Calculated properties

Compound & Space group & System & Theory & Remark & Calculated maximum bandgap in the neighbourhood of the Fermi energy [eV] & Calculated energy of the lowest unoccupied state relative to the highest occupied state [eV] \\
\hline
CdHgZn2Te4 & Amm2 & neutral Cd vacancy, 32-atom cell & WC & doubtful: the moment doesn't fit the electron count, so bands are partly filled on this k-mesh & 0.598 & 0.000 \\